Computed values

perovskite CaZrO3 ((001) film at 0% biaxial strain, space group Pnma, pseudocubic axes a ≤ b, single domain at 0 K and fixed strain) was studied in PBEsol (remark: not checked against measurements), where its out-of-plane dielectric constant between fields of ±1 MV/cm equals 31.4, its out-of-plane ΔP at 1 MV/cm equals 2.69 μC/cm² and its electrostatic energy density stored at 1 MV/cm along the film normal equals 1.34 J/cm³.